Simulation summary

compound & symmetry & system & theory & mean isomer shift against InSb [mm/s] \\
\hline
AuSbOS & P2$_{1}$ & Mössbauer hyperfine parameters of 121Sb & DFT-r2SCAN & -3.87 \\
Ni$_{3}$VSb$_{2}$(PO$_{4}$)$_{6}$ & R3 & Mössbauer hyperfine parameters of 121Sb & DFT-r2SCAN & -6.71 \\
BaPt$_{2}$Sb$_{2}$ & P2$_{1}$/m & Mössbauer hyperfine parameters of 121Sb & DFT-r2SCAN & 0.29 \\
La$_{4}$FeSb$_{2}$S$_{10}$ & Pbcm & Mössbauer hyperfine parameters of 121Sb & DFT-r2SCAN & -4.28 \\
Ni$_{12}$ZnSb$_{3}$ & P4/mmm & Mössbauer hyperfine parameters of 121Sb & DFT-r2SCAN & 2.95 \\
RuSbTe & P2$_{1}$ & Mössbauer hyperfine parameters of 121Sb & DFT-r2SCAN & -0.23 \\
VSb (vanadium antimonide) & Pmma & Mössbauer hyperfine parameters of 121Sb & r2SCAN+rVV10 & -1.01 \\
Ba$_{2}$SrIn$_{2}$Sb$_{4}$ & C2/m & Mössbauer hyperfine parameters of 121Sb & r2SCAN+rVV10 & 0.19 \\
Gd2Mn3Sb4S12 & P-1 & 121Sb Mössbauer spectrum & DFT-r2SCAN & -6.46 \\
LaNiSb$_{2}$ & P4/nmm & Mössbauer hyperfine parameters of 121Sb & DFT-r2SCAN & 0.21 \\
BaCaSb$_{4}$ & Pm & Mössbauer hyperfine parameters of 121Sb & r2SCAN+rVV10 & -1.14 \\
YSbO$_{4}$ & P-1 & Mössbauer hyperfine parameters of 121Sb & DFT-r2SCAN & 8.22 \\